Calculations on bcc W bicrystal containing interstitial C at an asymmetric Σ75 boundary, (3 4̄ 0)∥(2 1̄1 10), misoriented by 52.2° (MLIP stability rank 1/135 (rank 1 most stable), solute coverage 0.66 atoms/nm²) with r²SCAN yield a d_min(C-W) of 2.15 angstrom, a carbon solute charge by Bader partitioning of -1.56 e and a volume of the Voronoi polyhedron around the C solute of 11.6 Å³.